Calculated properties

- wurtzite InP in P63mc, +6.75% shear strain between [11-20] and [1-100]: PBE lowest optical phonon at the zone centre (negative if imaginary) 50.66 cm⁻¹
- trigonal GaAl2 intermetallic in No. 164, -1.2% biaxial strain in the (0001) plane: PBEsol (remark: doubtful: the k-mesh, or the interpolation on it, may be too coarse) lowest optical phonon at the zone centre (negative if imaginary) 69.22 cm⁻¹
- tetragonal barium tin niobium oxide (Ba3SnNb2O9) in No. 123: MACE-MPA-0 (machine-learned potential) lowest optical phonon at the zone centre (negative if imaginary) 62.28 cm⁻¹
- cubic bismuth fluoride in No. 225: LDA lowest optical phonon at the zone centre (negative if imaginary) -128.7 cm⁻¹
- BaGaBO3H2 in P63/m: SevenNet-l3i5+D3(BJ) (machine-learned potential) lowest optical phonon at the zone centre (negative if imaginary) 60.71 cm⁻¹
- trigonal Al3P2As in No. 156, -3.6% biaxial strain in the (0001) plane: PBEsol lowest optical phonon at the zone centre (negative if imaginary) 69.61 cm⁻¹, mean electronic relative permittivity 8.709
- TaSe2 in P63/mmc, on the lattice of TaS2: LDA lowest optical phonon at the zone centre (negative if imaginary) 56.71 cm⁻¹
- PtTi3Si4 in Amm2: MACE-MPA-0 (machine-learned potential) lowest optical phonon at the zone centre (negative if imaginary) 92.81 cm⁻¹
- trigonal ordered Ga0.5Al0.5P in No. 156: PBE lowest optical phonon at the zone centre (negative if imaginary) 69.35 cm⁻¹, mean electronic relative permittivity 9.255, long-wavelength refractive index (mean over directions) 3.042
- trigonal TiSiC2 in No. 156, +2% biaxial strain in the (0001) plane: PBE lowest optical phonon at the zone centre (negative if imaginary) 207.2 cm⁻¹
- tetragonal Ge2Si in No. 119, +2% biaxial strain in the (110) plane, other dimensions held: GFN1-xTB (tight binding) lowest optical phonon at the zone centre (negative if imaginary) 72.43 cm⁻¹
- rock-salt gallium(III) nitride, -3% biaxial strain in the (001) plane: PBE lowest optical phonon at the zone centre (negative if imaginary) -173.3 cm⁻¹
- rhombohedral antimony tritelluride in No. 166, -1% biaxial strain in the (0001) plane: PET-OMat-S+D3(BJ) (machine-learned potential) lowest optical phonon at the zone centre (negative if imaginary) 49.43 cm⁻¹
- trigonal Sn2GeSe6 in No. 162, +2.4% biaxial strain in the (0001) plane, other dimensions held: LDA lowest optical phonon at the zone centre (negative if imaginary) 56.27 cm⁻¹
- tetragonal ordered Sc0.8Al0.2N in No. 139: PET-MAD-S 1.6+D3(BJ) (machine-learned potential) lowest optical phonon at the zone centre (negative if imaginary) -67.18 cm⁻¹
- monoclinic tin silicide (Sn7Si5) in No. 5: r2SCAN lowest optical phonon at the zone centre (negative if imaginary) 52.75 cm⁻¹
- tetragonal lutetium titanium aluminum oxide (LuTiAl2O6) in No. 123: SevenNet-0 (machine-learned potential) lowest optical phonon at the zone centre (negative if imaginary) -341.8 cm⁻¹
- B1 barium sulphide, +2% uniaxial strain along [001]: PBE lowest optical phonon at the zone centre (negative if imaginary) 110.9 cm⁻¹, mean electronic relative permittivity 4.776 [observed: unstrained BaS (rock-salt, Fm-3m): electronic permittivity = 4.64]
- tetragonal ordered PbS0.2Te0.8 in No. 139: PET-OMat-S (machine-learned potential) lowest optical phonon at the zone centre (negative if imaginary) -83.79 cm⁻¹
- α-GeTe in R3m, +3% biaxial strain in the (0001) plane, other dimensions held: PBEsol lowest optical phonon at the zone centre (negative if imaginary) 52.43 cm⁻¹
- TiTaRu2 in Fm-3m, at 6 GPa: r2SCAN lowest optical phonon at the zone centre (negative if imaginary) 173.9 cm⁻¹
- rhombohedral In2NAs in No. 160: LDA lowest optical phonon at the zone centre (negative if imaginary) 48.74 cm⁻¹
- GaS, sheet: PBE lowest optical phonon at the zone centre (negative if imaginary) 68.24 cm⁻¹
- trigonal Cd2AsBr in No. 156: optB88-vdW lowest optical phonon at the zone centre (negative if imaginary) 28.57 cm⁻¹